We ran r2SCAN meta-GGA on the (10-10) hexagonal LaRh6Ge4 surface (P-6m2) (top layer La, then 2 Rh and, on the other side, top layer Rh, then 2 Ge) and found that its avg. surface energy γs is 1.92 J/m² and its average isotropic surface stress (positive = tensile) is 2.2 N/m.

When the (331) cubic Sr2TmReO6 surface (Fm-3m) (top layer 2 O (out of SrO3), then Tm, SrO (out of SrO3) and Re and, on the other side, top layer 2 O (out of SrO3), then SrO (out of SrO3) and Re) is calculated with r2SCAN meta-GGA, the avg. surface energy γs is 1.48 J/m² and the average isotropic surface stress (positive = tensile) is 1.0 N/m.

We ran r2SCAN meta-GGA on the (10-10) hexagonal LaPd5 surface (P6/mmm) (top layer half a plane of LaPd, then Pd) and found that its avg. surface energy γs is 1.55 J/m² and its average isotropic surface stress (positive = tensile) is 0.7 N/m.

When the (20-1) monoclinic CaGe(PO4)2 surface (C2/c) (top layer half a plane of CaO2, then 2 O, P, GeO2, P, 2 O, CaO2 and 2 O) is calculated with r2SCAN meta-GGA, the avg. surface energy γs is 0.87 J/m², the energy of filled surface states above the top of the valence band is 0.82 eV, the surface LUMO depth below the bulk conduction band minimum is 1.04 eV and the average isotropic surface stress (positive = tensile) is 1.1 N/m.

When the (100) surface of CuGeSiP3 (Cm) (ending in GeP over CuP and, on the other side, ending in SiP over CuP) is calculated with r2SCAN meta-GGA, the avg. surface energy γs is 1.03 J/m² and the average isotropic surface stress (positive = tensile) is 2.5 N/m.

When the (10-11) hexagonal BaGeTeO6 surface (P-6c2) (top layer O, then Ge and O and, on the other side, top layer O, then Ba) is calculated with r2SCAN meta-GGA, the avg. surface energy γs is 1.10 J/m² and the average isotropic surface stress (positive = tensile) is 0.1 N/m.

We ran r2SCAN meta-GGA on the (10-11) hexagonal YbNi5 surface (P6/mmm) (top layer half a plane of Ni, then Ni and Ni and, on the other side, top layer half a plane of Ni, then YbNi2) and found that its avg. surface energy γs is 2.12 J/m² and its average isotropic surface stress (positive = tensile) is 1.4 N/m.

When the (110) C15 NbCo2 surface (Fd-3m) (top layer NbCo, then Co and, on the other side, top layer Co, then NbCo) is calculated with r2SCAN meta-GGA, the avg. surface energy γs is 2.78 J/m² and the average isotropic surface stress (positive = tensile) is 1.8 N/m.

We ran r2SCAN meta-GGA on the (103) tetragonal YMnRuSi2 surface (I-4m2) (top layer half a plane of Mn, then Si and, on the other side, top layer half a plane of Mn, then Ru) and found that its avg. surface energy γs is 1.87 J/m² and its average isotropic surface stress (positive = tensile) is 1.1 N/m.

When the (20-1) monoclinic FeV2Se4 surface (Cm) (top layer Se, then Se and V and, on the other side, top layer Se, then Se and Fe) is calculated with r2SCAN meta-GGA, the avg. surface energy γs is 0.25 J/m² and the average isotropic surface stress (positive = tensile) is 1.4 N/m.

We ran r2SCAN meta-GGA on the (11-20) hexagonal Y3Mg3PtZn2 surface (P-62m) (top layer 2 Mg, then PtZn2 and, on the other side, top layer Mg, then 2 Y) and found that its avg. surface energy γs is 1.09 J/m² and its average isotropic surface stress (positive = tensile) is 0.8 N/m.

When the (001) tetragonal YCu2Si2 surface (I4/mmm) (top layer Y, then Si and, on the other side, top layer Si, then 2 Cu) is calculated with r2SCAN meta-GGA, the avg. surface energy γs is 2.00 J/m² and the average isotropic surface stress (positive = tensile) is -0.5 N/m.